| Crystal | Symmetry | System | Functional | Remark | Result |
|---|---|---|---|---|---|
| Mg$_{6}$CoSn$_{2}$ | P$\bar{6}$2m | Al$_{\mathrm{Mg}}$ defect (13-fold site), substitution level 1/18 | HSE06 hybrid DFT | - | DOS within ~0.4 eV of E$_{F}$ 0.305 states/eV per atom |
| CuInO$_{3}$ (11$\bar{2}$0) surface | R3m | 10.2-Å-thick slab | HSE06 hybrid DFT | doubtful: the cells may differ in a second way, such as a distortion that only some of them made, so their differences needn't come from the stated change | electron affinity (EA) 5.37 eV |